With r2SCAN on r2SCAN+rVV10 geometries, we obtain for a surface Zr atom (bonded to 6 O, and to F of the adsorbate; 1.2 Å below the adsorbate-free surface's top heavy atom) beside intact adsorbed SF6 on bare monoclinic ZrO2(-111) (coverage 0.75 per nm²) a ground-state QTAIM charge of Zr of 2.64 e and a Zr Bader charge (core-hole state, incl. hole charge) of 2.68 e.